r2SCAN molecular dynamics predicts that the recoil ejection of AlBr from the surface of initially bare Al(110), then modified (added Br: 2.2 per nm²) (kick along the outward normal to the group AlBr as a whole, which has 7 Al-Al bonds to the surface and whose Al lies 2.31 Å below the highest atom, 0.90 nm² cell at 0 K, one trajectory after a recoil of 2.786 eV) has a max. AlBr restoring force of 1.32 eV/Å, a height gain of the AlBr at peak restoring force of 1.04 Å, a polar angle of the AlBr flight direction upon escape from the surface of 13 deg, a lateral kinetic energy of AlBr as it clears the surface of 0.01 eV, an internal kinetic energy of AlBr at the moment of escape of 0.03 eV and a kinetic energy of the substrate when the AlBr group clears the surface of 0.15 eV.